DFT results

DFT-LDA run on rock-salt stannous telluride [Fm-3m], neutral Sn on the Te site, in the tellurium-rich limit, using a cell of 32 atoms finished: formation energy = 1.73 eV
PET-OMat-S (machine-learned potential) run on molybdenum monocarbide(10-10) surface [P63/mmc], 10.0-Å-thick slab finished: surface energy = 2.13 J/m²
DFT-LDA run on CdI2-type magnesium diiodide finished: theoretical band gap = 3.35 eV
GGA-PBE run on TiCoSi [P31m], As substituting for Si (next to 3 Co and 6 Ti), 1 in 9 finished: substitution energy = -0.03 eV